| compound | space group | method | cell volume per atom [Å3/atom] |
|---|---|---|---|
| C2CaLiN | P1, No. 1 | GGA-PBEsol | 12 |